We ran DFT-HSE06 on orthorhombic Rb₂LiBi (Cmcm) (+2% isotropic strain within the (001) plane) and found that its mean atomic volume is 42.7 Å3/atom.
When hexagonal CaZnSi (P6₃/mmc) is calculated with DFT-PBEsol, the out-of-plane (c-axis) ρλ product is 61.62 10⁻¹⁶ Ω m².
We ran N12 on GaAl3P2Bi2 (R3m) (remark: without LO-TO splitting) and found that its highest optical phonon frequency at Γ is 430 1/cm.
When orthorhombic Sr₂Mg₂HfScAu₄ (C222) is calculated with PET-OMat-S (machine-learned potential), the mean atomic volume is 24.8 Å3/atom.